| formula | space group | theory | result |
|---|---|---|---|
| GaRhY | #62 | r2SCAN meta-GGA | ρ_calc 7.69 g/cc; energy relative to the most stable decomposition products -44 meV per atom; crystal binding energy relative to isolated atoms 5.08 eV per atom; Fermi-level density of states 0.57 per eV per atom |
| Hf15BiN8 | #44 | r2SCAN meta-GGA | ρ_calc 13.21 g/cc; energy relative to the most stable decomposition products 202 meV per atom; crystal binding energy relative to isolated atoms 6.84 eV per atom; Fermi-level density of states 0.49 per eV per atom |
| Cu3YO4 | #223 | r2SCAN meta-GGA | ρ_calc 6.51 g/cc; energy relative to the most stable decomposition products 69 meV per atom; crystal binding energy relative to isolated atoms 5.02 eV per atom; Fermi-level density of states 0.35 per eV per atom |
| Sr2AgScO4 | P4/mmm | DFT-LDA | ρ_calc 5.10 g/cc; energy relative to the most stable decomposition products 101 meV per atom |